Computed values

Formula; Space group; Theory; Remark; Result
La2SbN; P4/nmm; r2SCAN+rVV10; -; calculated band gap 0.00 eV
marcasite-type RuP2; -; PBEsol, fully quasi-harmonic; -; mean linear thermal expansion coefficient at room temperature (full QHA, PBEsol) 5.0 ppm/°C
Sc2B2O5F2; I-42m; HSE; -; calculated minimum direct band gap 6.47 eV
NaBeF3; P-1; r2SCAN+rVV10; without LO-TO splitting; highest optical phonon frequency at Γ 969 cm⁻¹
RuSb; P6/mmm; r²SCAN; the magnetic order is undecided; magnetic moment 0.06 μB/atom
Rb2LiYF6; Fm-3m; HSE; -; formation energy per atom -3.46 eV/atom
cubic CsSrCl3; Pm-3m; r2SCAN+rVV10; -; volume 35.6 Å³ per atom
LiCdSb3O6; R3; r²SCAN; -; "ρ 5.22 g cm⁻³; E_coh per atom 3.77 eV/atom"